According to r²SCAN, an O vacancy with added F near the interface of amorphous HfO2 on amorphous InGaZnO4 (1.1 Å into the amorphous HfO2 from interface 1) (remark: one site in one model; a nearby site is lower; a lower state of another sort isn't counted; a lower structure may be missing; includes a wider rearrangement of the stack; not checked against measurements) has a reaction energy of passivation with F2 as the atomic reservoir, E_F at midgap of amorphous InGaZnO4 (negative if exothermic) of -4.84 eV and a passivation reaction energy at the midgap Fermi level of amorphous InGaZnO4, HF consumed and 1/2 H2 formed (negative if exothermic) of -2.02 eV.

At the HISS level, near-interfacial V_O defect with one F atom added, a-HfO2 on a-In2O3 (at a depth of 1.0 Å in amorphous HfO2 from interface 1) (remark: one site in one model; a lower structure may be missing; not checked against measurements) shows a reaction energy of passivation with F2 as the atomic reservoir, E_F at midgap of amorphous In2O3 (negative if exothermic) of -3.51 eV and a passivation reaction energy at the midgap Fermi level of amorphous In2O3, HF consumed and 1/2 H2 formed (negative if exothermic) of -0.47 eV.

According to HISS, a Si dangling bond (backed by three Si) with added F near the interface of SiO2 on Si(001) (model 3) (0.9 Å into the Si from interface 2) (remark: one site in one model; the site was built around H, so may be tight; a lower structure may be missing; not checked against measurements) has an E(products) − E(reactants) for passivation by atom exchange with molecular F2, with ε_F at silicon midgap of -4.97 eV and a passivation energy with HF, releasing 1/2 H2 (negative if exothermic, Fermi level at Si midgap) of -1.93 eV.

At the HSE06 level, C on O's site with added F near the interface of amorphous Al2O3 on amorphous InGaZnO4 (2.8 Å into the amorphous InGaZnO4 from interface 1) (remark: one site in one model; includes a wider rearrangement of the stack; an unsure charge correction; not checked against measurements) shows a reaction energy of passivation with F2 as the atomic reservoir, E_F at midgap of amorphous InGaZnO4 (negative if exothermic) of -2.97 eV and a passivation reaction energy at the midgap Fermi level of amorphous InGaZnO4, HF consumed and 1/2 H2 formed (negative if exothermic) of -0.06 eV.

At the HSE06 level, an O vacancy with added 2 F near the interface of Al2O3 on GaN(0001) (0.8 Å from the Ga-face GaN (0001) interface (interface 1) into the amorphous Al2O3) (remark: one site in one model; a lower structure may be missing; not checked against measurements) shows a final-minus-initial energy of the passivation reaction, exchanging atoms with molecular F2, at E_F = E_v + E_g/2 of GaN of -7.89 eV and a passivation reaction energy (negative if exothermic) from 2 HF, releasing H2 (Fermi level at mid-gap of GaN) of -2.09 eV.

According to r²SCAN, V_O–2F complex near the interface of a-Al2O3 on a-InGaZn4O7 (at a depth of 1.9 Å in amorphous Al2O3 from interface 1) (remark: one site in one model; a lower structure may be missing; not checked against measurements) has a reaction energy of passivation with F2 as the atomic reservoir, E_F at midgap of amorphous InGaZn4O7 (negative if exothermic) of -6.13 eV and a passivation reaction energy (negative if exothermic) from 2 HF, releasing H2, Fermi level at mid-gap of amorphous InGaZn4O7 of -0.50 eV.

According to HISS, C on O's site with added F near the interface of amorphous SiO2 on amorphous InGaZnO4 (model 2) (2.0 Å into the amorphous InGaZnO4 from interface 1) (remark: one site in one model; includes a wider rearrangement of the stack; an unsure charge correction; not checked against measurements) has a reaction energy of passivation with F2 as the atomic reservoir, E_F at midgap of amorphous InGaZnO4 (negative if exothermic) of -1.69 eV and a passivation reaction energy at the midgap Fermi level of amorphous InGaZnO4, HF consumed and 1/2 H2 formed (negative if exothermic) of 1.35 eV.

According to HSE06, a complex of added F and an As dangling bond (back bonds to two Ga and one In) in the vicinity of the Al2O3–In0.5Ga0.5As(110) interface (depth 0.6 Å in In0.5Ga0.5As from interface 1, upper In0.5Ga0.5As(110)/Al2O3 interface) (remark: one site in one model; the defect moves or rebonds away from this site; the site was built around H, so may be tight; a lower structure may be missing; the passivant doesn't stay bonded at the defect; not checked against measurements) has a final-minus-initial energy of the passivation reaction, exchanging atoms with molecular F2, at E_F = E_v + E_g/2 of In0.5Ga0.5As of -3.96 eV and a passivation reaction energy (negative if exothermic) from HF, releasing 1/2 H2 (Fermi level at mid-gap of In0.5Ga0.5As) of -1.05 eV.

According to HSE06, a Si dangling bond (backed by three Si, a centre of the Pb family) with added F near the interface of Si4O5N2 on Si(001) (0.9 Å into the Si from interface 1) (remark: one site in one model; the site was built around H, so may be tight; a lower structure may be missing; not checked against measurements) has an E(products) − E(reactants) for passivation by atom exchange with molecular F2, with ε_F at silicon midgap of -4.34 eV and a passivation energy with HF, releasing 1/2 H2 (negative if exothermic, Fermi level at Si midgap) of -1.44 eV.

According to HSE06, near-interfacial V_O defect with one F atom added, a-HfO2 on a-In3GaZn2O8 (at a depth of 0.0 Å in amorphous HfO2 from interface 2) (remark: one site in one model; includes a wider rearrangement of the stack; a lower structure may be missing; not checked against measurements) has a reaction energy of passivation with F2 as the atomic reservoir, E_F at midgap of amorphous In3GaZn2O8 (negative if exothermic) of -3.03 eV and a passivation reaction energy at the midgap Fermi level of amorphous In3GaZn2O8, HF consumed and 1/2 H2 formed (negative if exothermic) of -0.12 eV.

At the HISS level, a complex of one oxygen vacancy and 2 additional fluorine atoms near the boundary between an amorphous Al2O3 film and bixbyite-phase In2O3(001) (at a depth of 7.3 Å from interface 1 in bixbyite In2O3) (remark: one site in one model; not checked against measurements) shows a ΔE_pass (vs. molecular F2, E_F at bixbyite In2O3 midgap, negative if exothermic) of -5.28 eV and a passivation reaction energy (negative if exothermic) from 2 HF, releasing H2 (Fermi level at mid-gap of bixbyite In2O3) of 0.80 eV.

According to HSE06, the F-terminated Ge dangling bond (Ge2O≡Ge-F) near the Al2O3/Ge(001) interface (in the germanium, 0.8 Å away from interface 1 with Al2O3, top (001) face) (remark: one site in one model; the site was built around H, so may be tight; a lower structure may be missing; the passivant also bonds to other atoms; not checked against measurements) has an E(products) − E(reactants) for passivation by atom exchange with molecular F2, with ε_F at germanium midgap of -3.93 eV and a passivation energy with HF, releasing 1/2 H2 (negative if exothermic, Fermi level at Ge midgap) of -1.02 eV.

At the HISS level, near-interfacial V_O defect with one F atom added, a-HfO2 on a-InGa3Zn2O8 (at a depth of 6.3 Å in amorphous InGa3Zn2O8 from interface 1) (remark: one site in one model; a nearby site is lower; a lower state of another sort isn't counted; a lower structure may be missing; includes a wider rearrangement of the stack; not checked against measurements) shows a reaction energy of passivation with F2 as the atomic reservoir, E_F at midgap of amorphous InGa3Zn2O8 (negative if exothermic) of -4.86 eV and a passivation reaction energy at the midgap Fermi level of amorphous InGa3Zn2O8, HF consumed and 1/2 H2 formed (negative if exothermic) of -1.82 eV.

At the r2SCAN+rVV10 level, an O vacancy with added F near the interface of amorphous HfO2 on monolayer MoS2 (at a depth of 1.1 Å in amorphous HfO2 from interface 1) (remark: one site in one model; the defect moves or rebonds away from this site; a lower structure may be missing; not checked against measurements) shows a passivation reaction energy (negative if exothermic) exchanging atoms with F2 molecules (Fermi level at mid-gap of monolayer MoS2) of -3.85 eV and a passivation reaction energy (negative if exothermic) from HF, releasing 1/2 H2 (Fermi level at mid-gap of monolayer MoS2) of -1.03 eV.

According to r²SCAN, a Ge dangling bond (backed by three Ge) with added F near the interface of nitrided GeO2 on Ge(001) (depth in Ge = 0.9 Å, relative to interface 1) (remark: one site in one model; the site was built around H, so may be tight; a lower structure may be missing; not checked against measurements) has an E(products) − E(reactants) for passivation by atom exchange with molecular F2, with ε_F at germanium midgap of -3.25 eV and a passivation energy with HF, releasing 1/2 H2 (negative if exothermic, Fermi level at Ge midgap) of -0.43 eV.

According to HISS, near-interfacial V_O defect with one F atom added, a-Al2O3 on a-In3GaZn2O8 (at a depth of 1.3 Å in amorphous Al2O3 from interface 1) (remark: one site in one model; a nearby site is lower; a lower state of another sort isn't counted; a lower structure may be missing; not checked against measurements) has a reaction energy of passivation with F2 as the atomic reservoir, E_F at midgap of amorphous In3GaZn2O8 (negative if exothermic) of -4.14 eV and a passivation reaction energy at the midgap Fermi level of amorphous In3GaZn2O8, HF consumed and 1/2 H2 formed (negative if exothermic) of -1.10 eV.